Calculated properties

Calculations on a short-circuited Mo(110)/ZrO₂(001)/Mo(110) capacitor with a polar Pca2_1 film (8 cation planes thick, bcc Mo strained to fit the film, abrupt single-domain model, polarization counted from cubic fluorite, with 1/2 O added and 1/2 H added for each outermost cation at its top interface, polarized toward the top interface) with RPBE on r2SCAN+rVV10 geometries (remark: not checked against measurements) yield a shift in the top-electrode electron injection barrier, referenced to the stoichiometric interface of -0.04 eV.
Calculations on a shorted capacitor of wurtzite Al0.67Sc0.33N (0001) between W(110) electrodes (8 cation planes thick, ordered alloy with zigzag chains of the rarer cation, bcc W strained to fit the film, abrupt single-domain model, with 1/3 N removed for each outermost cation at its top interface, polarized toward the top interface) with r2SCAN+rVV10 (remark: not checked against measurements) yield a shift in the top-electrode electron injection barrier, referenced to the stoichiometric interface of -0.36 eV.
Calculations on a shorted capacitor of polar (Pca21) Hf0.5Zr0.5O2 (001) between W(110) electrodes (8 cation planes thick, ordered alloy, bcc W strained to fit the film, abrupt single-domain model, polarization counted from cubic fluorite, with Al in place of all the outermost cations and 1/2 O removed for each outermost cation at its top interface, polarized away from the top interface) with r2SCAN+rVV10 (remark: not checked against measurements) yield a shift in the top-electrode electron injection barrier, referenced to the stoichiometric interface of 0.89 eV.
Calculations on ferroelectric orthorhombic (Pca2_1) Hf₀.₅Zr₀.₅O₂(001) sandwiched between short-circuited Si-terminated CoSi₂(001) electrodes (8 cation planes thick, ordered alloy, fluorite-type CoSi2 strained to fit the film, abrupt single-domain model, polarization counted from cubic fluorite, with 1/2 H added for each outermost cation at its top interface, polarized toward the top interface) with LDA on r2SCAN+rVV10 geometries (remark: not checked against measurements; the electrode is strained by up to 5.1%) yield a shift in the top-electrode electron injection barrier, referenced to the stoichiometric interface of -0.42 eV.
Calculations on a shorted capacitor of polar (Pca21) ZrO2 (001) between Ti-ended TiN(111) electrodes (8 cation planes thick, rock-salt TiN strained to fit the film, abrupt single-domain model, polarization counted from cubic fluorite, with 1/2 N added for each outermost cation at its top interface, polarized away from the top interface) with PBEsol on r2SCAN+rVV10 geometries (remark: not checked against measurements; a band edge is near the Fermi level in r2SCAN+rVV10, so carriers may spill into the film; electrons in the film probably pin an interface's barrier; a band edge is near the Fermi level in r2SCAN+rVV10, so carriers may spill into the film in the reference capacitor; electrons in the film probably pin an interface's barrier in the reference capacitor) yield a shift in the top-electrode electron injection barrier, referenced to the stoichiometric interface of 0.10 eV.
With RPBE on r2SCAN+rVV10 geometries, we obtain for a shorted capacitor of polar (Pca21) Hf0.5Zr0.5O2 (001) between Ta-ended TaN(111) electrodes (8 cation planes thick, ordered alloy, rock-salt TaN strained to fit the film, abrupt single-domain model, polarization counted from cubic fluorite, with 1 O added for each outermost cation at its top interface, polarized toward the top interface) (remark: not checked against measurements; an electrode reconstructed; an electrode reconstructed in the reference capacitor) a shift in the top-electrode electron injection barrier, referenced to the stoichiometric interface of -1.04 eV.
With r2SCAN+rVV10, we obtain for a short-circuited Mo(110)/Hf₀.₅Zr₀.₅O₂(001)/Mo(110) capacitor with a polar Pca2_1 film (8 cation planes thick, ordered alloy, bcc Mo strained to fit the film, single domain, polarization counted from cubic fluorite, with In in place of all the outermost cations and 1/2 O removed for each outermost cation at its top interface, polarized toward the top interface) (remark: not checked against measurements; an interface reacted) a shift in the top-electrode electron injection barrier, referenced to the stoichiometric interface of 0.78 eV.
Calculations on a shorted capacitor of polar (Pca21) Hf0.5Zr0.5O2 (001) between N-ended TiN(111) electrodes (8 cation planes thick, ordered alloy, rock-salt TiN strained to fit the film, abrupt single-domain model, polarization counted from cubic fluorite, with 1 O added for each outermost cation at its top interface, polarized away from the top interface) with RPBE on r2SCAN+rVV10 geometries (remark: not checked against measurements; an electrode reconstructed; sensitive to spin; an electrode reconstructed in the reference capacitor) yield a shift in the top-electrode electron injection barrier, referenced to the stoichiometric interface of 0.99 eV.
With PBEsol on r2SCAN+rVV10 geometries, we obtain for a short-circuited RuAl(110)/Hf₀.₅Zr₀.₅O₂(001)/RuAl(110) capacitor with a ferroelectric Pca2_1 film (8 cation planes, ordered alloy, strained CsCl-type RuAl (film lattice), abrupt monodomain, P vs cubic fluorite, +1/2 O per outermost cation at the top interface, P away from the top interface) (remark: not checked against measurements) a shift in the top-electrode electron injection barrier, referenced to the stoichiometric interface of 0.01 eV.
With LDA on r2SCAN+rVV10 geometries, we obtain for a polar orthorhombic Hf₀.₅Zr₀.₅O₂(111) thin film (space group Pca2_1) with rhodium (111) top and bottom electrodes shorted together (6 cation planes thick, ordered alloy, fcc Rh strained to fit the film, abrupt single-domain model, polarization counted from cubic fluorite, with 1/2 O added and 1/2 H added for each outermost cation at its top interface, polarized toward the top interface) (remark: not checked against measurements) a shift in the top-electrode electron injection barrier, referenced to the stoichiometric interface of 0.36 eV.
With r2SCAN+rVV10, we obtain for a wurtzite Al₀.₆₇Sc₀.₃₃N(0001) film sandwiched between two Mo(110) electrodes under short-circuit boundary conditions (8 cation planes thick, ordered alloy with zigzag chains of the rarer cation, bcc Mo strained to fit the film, single domain, with Y in place of all the outermost cations at its top interface, polarized away from the top interface) (remark: not checked against measurements; carriers spilled into the film in r2SCAN+rVV10, so barriers and fields reflect a pinned band edge, not the interface) a shift in the top-electrode electron injection barrier, referenced to the stoichiometric interface of -1.49 eV.
With RPBE on r2SCAN+rVV10 geometries, we obtain for a slab of hexagonal wurtzite AlN(0001) in contact on both sides with the (0001) surface of short-circuited ruthenium electrodes (8 cation planes thick, hcp Ru strained to fit the film, abrupt single-domain model, with 1/3 N removed for each outermost cation at its top interface, polarized away from the top interface) (remark: not checked against measurements; sensitive to the k-mesh in the reference capacitor) a shift in the top-electrode electron injection barrier, referenced to the stoichiometric interface of -0.60 eV.